Calculated properties

| compound | symmetry | system | theory | remark | formation enthalpy [eV] |
|---|---|---|---|---|---|
| Mg3CdZn3O7 (magnesium cadmium zinc oxide) | Cm | neutral oxygen-site vacancy (site 4 of 7), 28-atom supercell, elemental reference states | r²SCAN | - | 3.43 |
| intermetallic Sr2ZnGa4Al3 | P-4m2 | neutral strontium-site vacancy, 30-atom supercell, elemental reference states | HSE06 | doubtful: it includes the strain energy of another functional's geometry | 3.15 |
| Cd6ZnS2Se5 | R3m | neutral zinc-on-cadmium antisite defect (site 1 of 6), 42-atom supercell, elemental reference states | r2SCAN+D4 | doubtful: it includes the strain energy of another functional's geometry | -0.14 |
| TaCo2B4 (tantalum cobalt boride) | Immm | neutral tantalum-site vacancy, 35-atom supercell, elemental reference states | HSE06 | doubtful: it includes the strain energy of another functional's geometry | 3.91 |
| AuBi2Te (gold bismuth telluride) | R-3m | neutral gold-on-bismuth antisite defect, 28-atom supercell, elemental reference states | N12 | doubtful: it includes the strain energy of another functional's geometry | 0.31 |
| intermetallic Ti4AgAl5 | P4/mmm | neutral aluminum-site vacancy (site 1 of 3), 40-atom supercell, elemental reference states | HSE06 | doubtful: it includes the strain energy of another functional's geometry | 3.17 |
| Sr2PbGe2 (strontium lead germanide) | Cmmm | neutral lead-site vacancy, 30-atom supercell, elemental reference states | HSE06 | doubtful: it includes the strain energy of another functional's geometry | 0.99 |
| D019 TiAl3 | - | neutral aluminum-on-titanium antisite defect, Ti-rich case, periodic cell with 48 atoms | PET-OMat-S (machine-learned potential) | - | 1.89 |